## MnFeIn2O6 [P21/c]
DFT (r2SCAN) results
remark: not an altermagnet
transport spin polarization for the optimal current direction: 0.00 %
largest altermagnetic band splitting: 0.00 eV
average AM spin splitting: 0.000 eV

## La₃Ni₂IrO₉ [C2/c]
r²SCAN+U results
remark: not an altermagnet, but too close in energy to one to be ranked
transport spin polarization for the optimal current direction: 0.00 %
largest altermagnetic band splitting: 0.00 eV
average AM spin splitting: 0.000 eV

## Mn₅Co₂Al [P4/nmm]
DFT (r2SCAN) results
remark: not an altermagnet
transport spin polarization for the optimal current direction: 0.00 %
largest altermagnetic band splitting: 0.00 eV
average AM spin splitting: 0.000 eV

## AlV2O4 [P4122]
r²SCAN+U results
remark: not an altermagnet
transport spin polarization for the optimal current direction: 0.00 %
largest altermagnetic band splitting: 0.00 eV
average AM spin splitting: 0.000 eV

## Cr₂Mo₃N₆ [Cm]
DFT (r2SCAN) results
remark: not an altermagnet, but too close in energy to one to be ranked
transport spin polarization for the optimal current direction: 0.00 %
largest altermagnetic band splitting: 0.00 eV
average AM spin splitting: 0.000 eV

## GdCo [I4₁/amd]
DFT (r2SCAN) results
transport spin polarization for the optimal current direction: 9 %
largest altermagnetic band splitting: 1.38 eV
average AM spin splitting: 0.293 eV
altermagnetic (AM) stabilisation energy ΔE = min(E_non-AM) − min(E_AM): 4.9 meV per magnetic atom

## Cu₂OCl₂ [Fddd]
r²SCAN+U results
remark: not an altermagnet
transport spin polarization for the optimal current direction: 0.00 %
largest altermagnetic band splitting: 0.00 eV
average AM spin splitting: 0.000 eV